DFT (PBEsol) predicts that a Be dopant on a Si site (Be$_{\mathrm{Si}}$) in β-cristobalite SiO$_2$ in I$\bar{4}$2d (1 out of 16) has a M$_{tot}$ per cell of 2 μB and a largest atomic spin magnetic moment of 0.347 μB.
DFT (PBEsol) predicts that a thin (100)-oriented layer of BaCaZn (~14 Å thick, indexed on the ordered crystal's axes) has an electron work function of 2.80 eV.